Calculated properties

Zr at the fcc Cu Σ27(115)[1-10] symmetric tilt grain boundary, solute on the Cu site 0.3 Å away from the interface plane, boundary area of 1.00 nm² per solute atom | r2SCAN (remark: this method missed its lab check) | segregation energy from a substitutional site in bulk Cu (negative if bound) -0.17 eV